Computed values

We ran rev-vdW-DF2 on RhCl(CO)2* + Al* → Rh(CO)2* + AlCl* on the Al/Rh-terminated RhAl(110) surface (remark: this method puts whole depositions too far uphill) and found that its reaction energy relative to isolated adsorbed species, without coadsorbate interactions is -1.51 eV.